First-principles data

Task: estimate the HSE06 with spin–orbit coupling result for n-type carriers in Zn2Sn2Sb3P [C2, monoclinic].
Answer: absolute Seebeck coefficient S(T = 900 K) at doping level N = 1e+18 cm⁻³ -312 μV K⁻¹, absolute Seebeck coefficient S(T = 900 K) at doping level N = 1e+19 cm⁻³ -334 μV K⁻¹, absolute Seebeck coefficient S(T = 900 K) at doping level N = 1e+20 cm⁻³ -182 μV K⁻¹ and absolute Seebeck coefficient S(T = 900 K) at doping level N = 1e+21 cm⁻³ -92 μV K⁻¹